First-principles data

SiH2(NEt2)2 adsorbed on Si0.5Ge0.5(100)-(2×1), with one H on each dimer atom (coverage 0.41 per nm², intact) was studied in r2SCAN+rVV10 (remark: not checked against measurements; one random arrangement of the alloy), where its E$_{slab}$+ads − E$_{slab}$ − E$_{ads}$,free equals -0.60 eV. F adatom on clean GaN(10$\bar{1}$0) (coverage of 1.01 × 10¹⁴ cm⁻²) was studied in rev-vdW-DF2//r2SCAN+rVV10 (remark: not checked against measurements), where its E$_{slab}$+ads − E$_{slab}$ − E$_{ads}$,free equals -3.88 eV and its adsorption energy using one-half the total energy of free F$_{2}$ as the zero equals -2.70 eV. Within r2SCAN+rVV10, GaEt3 adsorbed on fluorinated monoclinic HfO2(-111), with 18.3 F per nm² (molecular adsorption, coverage 0.76 nm⁻²) (remark: not checked against measurements; the surface is metastable, as it has a lower form) is found to have an E$_{slab}$+ads − E$_{slab}$ − E$_{ads}$,free of -0.78 eV. phenol adsorbed on bare Co(0001) (coverage 1.19 per nm², intact) was studied in vdW-DF2 (remark: the same calculation in r2SCAN+rVV10 missed its lab check), where its E$_{slab}$+ads − E$_{slab}$ − E$_{ads}$,free equals -0.56 eV. Within r2SCAN+rVV10//rev-vdW-DF2, CH3N(CH3)CH2C(CH3)O adsorbed on Ni-terminated δ-Ni2Si(100) (axes b < a < c) (remark: the same calculation in rev-vdW-DF2 missed its lab check) is found to have a chemisorption or physisorption energy (negative if bound) of -2.35 eV and an energy of formation from CH$_{4}$(g), H$_{2}$O(g), NH$_{3}$(g) and H$_{2}$(g) of 3.76 eV. Within rev-vdW-DF2, Rh(211) with adsorbed cyclo-CH$_{2}$CH$_{2}$CH$_{2}$CHCH (remark: this method missed its lab check) is found to have a chemisorption or physisorption energy (negative if bound) of -1.88 eV and a formation energy with CH$_{4}$(g) and H$_{2}$(g) as reference states of 2.93 eV. Within RPA+rSE@PBEsol//r2SCAN+rVV10, acetic acid adsorbed on hydroxylated anatase TiO2(001), with 4.7 terminal OH per nm² (molecular adsorption, coverage 0.78 nm⁻²) (remark: not checked against measurements; the real surface's reconstruction is left out) is found to have an E$_{slab}$+ads − E$_{slab}$ − E$_{ads}$,free of -0.81 eV. BH3 adsorbed on amorphous SiO2 with 4.1 OH per nm² (coverage 0.69 per nm², intact) was studied in HSE06-D3//r2SCAN+rVV10 (remark: the same calculation in r2SCAN+rVV10 missed its lab check; one small patch, and a learned potential made the glass; counts from the monomer, though the vapour can be largely dimers; the surface is metastable, as it has a lower form; at best metastable, as a reacted form is lower in r2SCAN+rVV10), where its E$_{slab}$+ads − E$_{slab}$ − E$_{ads}$,free equals -1.01 eV. BCl$_{3}$ adsorbed on the Mo(321) surface precovered with 23.4 × 10^14 B atoms/cm² (simulation cell of 1.11 nm² in the surface plane) was studied in RPBE//rev-vdW-DF2 (remark: the same calculation in rev-vdW-DF2 missed its lab check on clean surfaces; the surface itself rearranges; the layer rearranges into a lower form than its reference; an adsorbed state may be short-lived; the layer has a lower arrangement that the search missed), where its chemisorption or physisorption energy (negative if bound) equals 0.22 eV and its E$_{ads}$ − E$_{ads}$(clean surface), positive if weaker equals 1.52 eV. Within vdW-DF2, H2O adsorbed on bare Pt(111) (coverage 0.94 per nm², intact) (remark: the same calculation in r2SCAN+rVV10 missed its lab check) is found to have an E$_{slab}$+ads − E$_{slab}$ − E$_{ads}$,free of -0.28 eV. F adatom on clean InP(110) (coverage of 0.68 × 10¹⁴ cm⁻²) was studied in RPBE-D3//r2SCAN+rVV10 (remark: the same calculation in r2SCAN+rVV10 missed its lab check), where its E$_{slab}$+ads − E$_{slab}$ − E$_{ads}$,free equals -3.22 eV and its adsorption energy using one-half the total energy of free F$_{2}$ as the zero equals -2.24 eV. the SiI$_{3}$N(C(CH$_{3}$)(NCH$_{3}$))(CH$_{3}$) adsorbate on Co–Si-terminated CoSi(100) was studied in r2SCAN+rVV10//rev-vdW-DF2 (remark: the same calculation in rev-vdW-DF2 missed its lab check; a lower, chelated state may have been missed; some starts fell apart, so it may be short-lived; the slab's lower magnetic state isn't used), where its chemisorption or physisorption energy (negative if bound) equals -2.27 eV and its formation energy, gas references CH$_{4}$, NH$_{3}$, SiH$_{4}$, HI and H$_{2}$ equals 0.07 eV. Within RPBE//rev-vdW-DF2, H$_{2}$* on Ru(0001) (remark: the same calculation in rev-vdW-DF2 missed its lab check) is found to have a chemisorption or physisorption energy (negative if bound) of -0.28 eV. Within r2SCAN+rVV10, acetone adsorbed on bare Ir(111) (coverage 0.98 per nm², intact) (remark: this method missed its lab check) is found to have an E$_{slab}$+ads − E$_{slab}$ − E$_{ads}$,free of -0.92 eV. CH$_{3}$CH$_{2}$CH$_{3}$* on Ni(111) was studied in rev-vdW-DF2 (remark: this method missed its lab check), where its chemisorption or physisorption energy (negative if bound) equals -0.35 eV and its formation energy with CH$_{4}$(g) and H$_{2}$(g) as reference states equals 0.98 eV. GaEt3 adsorbed on bare bixbyite In2O3(111) (coverage 0.56 per nm², intact) was studied in RPBE-D3//r2SCAN+rVV10 (remark: not checked against measurements), where its E$_{slab}$+ads − E$_{slab}$ − E$_{ads}$,free equals -1.19 eV. Within r2SCAN+rVV10, hexafluorobutadiene adsorbed on a free monolayer of MoS2 (molecular adsorption, coverage 0.72 nm⁻²) (remark: not checked against measurements) is found to have an E$_{slab}$+ads − E$_{slab}$ − E$_{ads}$,free of -0.46 eV. MoO$_{2}$Cl$_{2}$ adsorbate on the clean (110) surface of tungsten (molecular adsorption, coverage 0.88 nm⁻²) was studied in rev-vdW-DF2 (remark: the same calculation in r2SCAN+rVV10 missed its lab check; partly dissociated, with a bond stretched by over 18%; at best metastable, as a reacted form is lower in r2SCAN+rVV10), where its E$_{slab}$+ads − E$_{slab}$ − E$_{ads}$,free equals -4.60 eV. Within rev-vdW-DF2//r2SCAN+rVV10, clean p(2×2) Si(100) with tilted (buckled) surface dimers and adsorbed N$_{2}$ (molecular adsorption, coverage 0.85 nm⁻²) (remark: the same calculation in r2SCAN+rVV10 missed its lab check) is found to have an E$_{slab}$+ads − E$_{slab}$ − E$_{ads}$,free of -0.19 eV. SiF3CH3 adsorbed on Si-terminated NiSi2(111) was studied in optB88-vdW//rev-vdW-DF2 (remark: the same calculation in rev-vdW-DF2 missed its lab check), where its chemisorption or physisorption energy (negative if bound) equals -0.36 eV and its energy of formation from CH$_{4}$(g), SiH$_{4}$(g), HF(g) and H$_{2}$(g) equals -4.38 eV. Within r2SCAN+rVV10, atomic Cl adsorbed on bare monoclinic ZrO2(-111) (coverage 0.75 per nm²) (remark: not checked against measurements) is found to have an E$_{slab}$+ads − E$_{slab}$ − E$_{ads}$,free of -1.69 eV and an adsorption energy using one-half the total energy of free Cl$_{2}$ as the zero of -0.38 eV. Within ωB97M-V//r2SCAN+rVV10, MeOH adsorbed on fluorinated wurtzite ZnO(10-10), with 11.9 F per nm² (molecular adsorption, coverage 0.75 nm⁻²) (remark: not checked against measurements; the surface is metastable, as it has a lower form) is found to have an E$_{slab}$+ads − E$_{slab}$ − E$_{ads}$,free of -0.95 eV. Within HSE06-D3//r2SCAN+rVV10, SiMe3Cl adsorbed on hydroxylated β-Ga2O3(010), with 5.8 terminal OH and 5.8 bridging OH per nm² (molecular adsorption, coverage 0.73 nm⁻²) (remark: not checked against measurements; at best metastable, as a reacted form is lower in r2SCAN+rVV10) is found to have an E$_{slab}$+ads − E$_{slab}$ − E$_{ads}$,free of -0.71 eV. an adsorbed I atom on Ni/Si-terminated NiSi(111) in the presence of preadsorbed Si (2.6 atoms nm⁻²) (simulation cell of 1.16 nm² in the surface plane) was studied in r2SCAN+rVV10//rev-vdW-DF2 (remark: the same calculation in rev-vdW-DF2 missed its lab check on clean surfaces), where its chemisorption or physisorption energy (negative if bound) equals -2.56 eV and its E$_{ads}$ − E$_{ads}$(clean surface), positive if weaker equals 0.35 eV. Hf(MeCp)2Me(OMe) adsorbed on amorphous Al2O3 with 7.2 OH per nm² (molecular adsorption, coverage 0.45 nm⁻²) was studied in RPBE-D3//r2SCAN+rVV10 (remark: not checked against measurements; one small patch, and a learned potential made the glass; the surface is metastable, as it has a lower form; a bond of the surface opens), where its E$_{slab}$+ads − E$_{slab}$ − E$_{ads}$,free equals -1.27 eV. Within rev-vdW-DF2, EtCpH adsorbed on Si-terminated IrSi(011) (axes b < a < c) (EtCpH: 1-ethylcyclopentadiene) (remark: this method missed its lab check) is found to have a chemisorption or physisorption energy (negative if bound) of -1.99 eV and a formation energy with CH$_{4}$(g) and H$_{2}$(g) as reference states of 5.12 eV. Within RPBE, SiH$_{3}$/CoSi$_{2}$(111), clean surface, Si-Co-Si trilayer termination (molecular adsorption, coverage 0.91 nm⁻²) (remark: not checked against measurements) is found to have an E$_{slab}$+ads − E$_{slab}$ − E$_{ads}$,free of -2.05 eV. Within RPBE//rev-vdW-DF2, SiF2 adsorbed on Si-terminated tetragonal WSi2(112) (remark: the same calculation in rev-vdW-DF2 missed its lab check) is found to have a chemisorption or physisorption energy (negative if bound) of -1.39 eV and a formation energy E$_{f}$ with respect to gaseous HF, SiH$_{4}$ and H$_{2}$ of -2.28 eV. surface-bound SiH$_{4}$ on PtSi (011) in the b < a < c axis setting, Si-terminated was studied in rev-vdW-DF2 (remark: this method missed its lab check), where its chemisorption or physisorption energy (negative if bound) equals -0.22 eV. tricarbonyl(1,3-cyclohexadiene)ruthenium adsorbed on β-Si3N4(0001) with 6.0 NH2 and 6.0 NH per nm² (molecular adsorption, coverage 0.67 nm⁻²) was studied in rev-vdW-DF2//r2SCAN+rVV10 (remark: not checked against measurements), where its E$_{slab}$+ads − E$_{slab}$ − E$_{ads}$,free equals -0.52 eV. TiCl4 adsorbed on bare Au(111) (coverage 0.86 per nm², intact) was studied in vdW-DF2 (remark: the same calculation in r2SCAN+rVV10 missed its lab check; the real surface's reconstruction is left out), where its E$_{slab}$+ads − E$_{slab}$ − E$_{ads}$,free equals -0.45 eV. MoI$_{4}$ surface species on a Mo$_{3}$Si(110) slab with silicon termination was studied in optB88-vdW//rev-vdW-DF2 (remark: the same calculation in rev-vdW-DF2 missed its lab check), where its chemisorption or physisorption energy (negative if bound) equals -3.94 eV and its formation energy referenced to solid Mo and gas-phase HI and H$_{2}$ equals -5.21 eV.